Simulation summary

1. orthorhombic tridymite (SiO2) in C2221, No. 20, -1% biaxial strain in the (001) plane: GGA-PBE electron effective mass m* 0.54 m_0; vs expt.: SiO2 (amorphous): electron mass 0.5 m_e (film, tunnelling effective mass, thermally grown thin oxide, Fowler-Nordheim tunnelling)
2. Mg2TiGeO6 in R3, No. 146: GGA-PBEsol electron effective mass m* 1.36 m_0
3. LiNbO3-type MgSiO3, -2.4% biaxial strain in the (0001) plane: r²SCAN electron effective mass m* 0.45 m_0
4. BaSnP2O8 in C2/m, No. 12, +0.8% uniaxial strain along [001]: r²SCAN+D3(BJ)-ATM electron effective mass m* 0.63 m_0
5. ordered In0.25Ga0.75Se in Cm, No. 8: rev-vdW-DF2 electron effective mass m* 0.08 m_0
6. WMo2S6 in P3m1, No. 156, +1% uniaxial strain along [11-20]: GGA-PBEsol (remark: doubtful) electron effective mass m* 0.62 m_0
7. MoS2, sheet, +4.5% biaxial strain in its plane: LDA electron effective mass m* 0.36 m_0
8. Ni2Ti2N3F3 in R3, -2% biaxial strain in the (0001) plane: GGA-PBE (remark: doubtful: the gap is so narrow that the bands may be inverted) electron effective mass m* 1.87 m_0
9. FeGa3 in P42/mnm, No. 136, +2.4% biaxial strain in the (001) plane: LDA electron effective mass m* 1.06 m_0
10. InGaAl4N6 in P3m1, No. 156, +1.6% biaxial strain in the (11-20) plane: GGA-PBEsol electron effective mass m* 0.28 m_0
11. BiAsSe2Te, sheet, -1% biaxial strain in its plane: GGA-PBE electron effective mass m* 0.09 m_0
12. Sc3GaO6 in R3, No. 146, at 10 GPa: r²SCAN+D3(BJ)-ATM (remark: doubtful) electron effective mass m* 1.01 m_0